WC gives YGaO3 (space group No. 221) a hole mass (harmonic mean over directions) of 0.769 m_e.

PBEsol gives ordered AlP0.4Sb0.6 (space group No. 44) a hole mass (harmonic mean over directions) of 0.287 m_e.

rev-vdW-DF2 gives YSeCl (space group No. 59) (remark: doubtful) a hole mass (harmonic mean over directions) of 0.678 m_e.

PBEsol gives α-silver gallate (space group No. 166) (+0.75% biaxial strain in the (0001) plane) (remark: doubtful) a hole mass (harmonic mean over directions) of 0.669 m_e.